First-principles data

| compound | space group | case | functional | remark | result |
|---|---|---|---|---|---|
| COOH* → CO$_2$* + H* on Ir(211) | - | - | rev-vdW-DF2 | this method missed its lab check | intrinsic activation energy of the surface step, from the adsorbed reactant 1.01 eV |
| SiC | F-43m, cubic | B_Si at the (111) CTB, rotation twin, q = -1 | HSE06 on r²SCAN geometries | not checked against measurements | dopant segregation energy at the site closest to the fault plane, taken from the side of the polar fault with the lower dopant energy, negative values meaning segregation is favored 0.018 eV; dopant segregation energy at the most favorable site near the fault, taken from the side of the polar fault with the lower dopant energy, negative values meaning segregation is favored 0.000 eV |